Within r²SCAN, SrZnOTe in R3m is found to have a magnetic moment of 0.00 μB/atom.